| crystal | case | method | remark | transition-state energy relative to the adsorbed state [eV] | ΔE‡ relative to the separated reactants [eV] | greatest barrier out of a local minimum on the reaction path [eV] |
|---|---|---|---|---|---|---|
| amorphous Si3N4 with 4.3 NH2 and 4.3 NH per nm² | reaction CF3COOH → O2CCF3* + H* (opening one of the surface's Si-N bonds), 1.16 nm² cell | HSE06-D3(BJ)//r²SCAN+rVV10 | r2SCAN+rVV10 missed its lab check on barriers; its edge-sharing tetrahedra may be unusually reactive; one patch of a glass that a learned potential made; the slab has a lower form | 0.05 | -0.87 | 0.48 |